Computed values

formula; space group; system; functional; remark; result
sapphire (Al2O3); -; interstitial Pt, spin state with total moment 0 μB for defect charge 0 and 1 μB for defect charge -1, metastable form of the defect at charge 0; r²SCAN; "one charge is never the lowest (negative U); one vibration describes it poorly; such values missed their lab check"; "electron–phonon coupling strength (Huang–Rhys factor) in charge state 0, from the geometry of charge state -1 52; effective phonon frequency ħΩ for charge state 0 in the 0/-1 configuration coordinate diagram 20 meV; effective phonon frequency ħΩ for charge state -1 in the 0/-1 configuration coordinate diagram 24 meV; emission FWHM at 0 K for hole capture in charge state -1 0.53 eV"
α-quartz SiO2; P3221; S on O's site next to Zr on Si's site, net spin 1 μB at charge +3 and 0 μB at charge +2, in a metastable form at charge +2; HISS; "it has rearranged away from the named sites; an unsure charge correction; one vibration describes it poorly; such values missed their lab check"; "electron–phonon coupling strength (Huang–Rhys factor) in charge state +3, from the geometry of charge state +2 74; effective phonon frequency ħΩ for charge state +3 in the +3/+2 configuration coordinate diagram 23 meV; electron–phonon coupling strength (Huang–Rhys factor) in charge state +2, from the geometry of charge state +3 50; effective phonon frequency ħΩ for charge state +2 in the +3/+2 configuration coordinate diagram 25 meV; PL band width W(0 K) for electron capture by the +3 state 0.50 eV"
ZnO; -; In replacing Zn paired with a vacancy on the O sublattice, spin state with total moment 0 μB for defect charge +3 and 1 μB for defect charge +2, metastable form of the defect at charge +3; HISS; "one charge is never the lowest (negative U); the pair isn't bound at some charges; one vibration describes it poorly; such values missed their lab check"; "electron–phonon coupling strength (Huang–Rhys factor) in charge state +3, from the geometry of charge state +2 96; effective phonon frequency ħΩ for charge state +3 in the +3/+2 configuration coordinate diagram 10 meV; electron–phonon coupling strength (Huang–Rhys factor) in charge state +2, from the geometry of charge state +3 86; effective phonon frequency ħΩ for charge state +2 in the +3/+2 configuration coordinate diagram 16 meV; PL band width W(0 K) for electron capture by the +3 state 0.37 eV"